Computed values

Within SevenNet-0 (machine-learned potential), Sn4GeSi3 in Cm (+1.6% biaxial strain in the (001) plane) is found to have a total energy per atom referenced to zero strain of 2.499 meV per atom and a mean in-plane stress (negative in compression) of 0.915 GPa. Within r2SCAN, Ba2SrWO6 in C2/m (+0.75% biaxial strain in the (010) plane) is found to have a total energy per atom referenced to zero strain of 0.946 meV per atom and a mean in-plane stress (negative in compression) of 1.478 GPa. Within PET-OMat-S (machine-learned potential), Mg4RhPd2Ag in R-3m, No. 166 (+3% biaxial strain in the (0001) plane) is found to have a total energy per atom referenced to zero strain of 15.75 meV per atom and a mean in-plane stress (negative in compression) of 4.902 GPa. brownmillerite Sr2In2O5 in Ima2 (+1.6% biaxial strain in the (100) plane) was studied in PBEsol, where its total energy per atom referenced to zero strain equals 3.706 meV per atom and its mean in-plane stress (negative in compression) equals 2.526 GPa. Within PBEsol, potassium hexafluoroantimonate(V) in Fm-3m, No. 225 (+0.5% uniaxial strain along [001]) is found to have a total energy per atom referenced to zero strain of -0.061 meV per atom and a uniaxial stress (tension positive) of 0.197 GPa. Fe2Co5Ni in I4/mmm, No. 139 (-3% uniaxial strain along [001]) was studied in BEEF-vdW, where its total energy per atom referenced to zero strain equals 3.675 meV per atom and its uniaxial stress (tension positive) equals -3.148 GPa. Within PET-OMAD-S (machine-learned potential), dinickel boride in I4/mcm, No. 140 (+6.75% shear strain between [001] and [100]) is found to have a total energy per atom referenced to zero strain of 10.99 meV per atom and a τ of 6.192 GPa. BaSrZr2As4O16 in C2/m (+3.6% shear strain between [010] and [001]) was studied in PET-OMat-S (machine-learned potential), where its total energy per atom referenced to zero strain equals 1.983 meV per atom and its τ equals 1.066 GPa.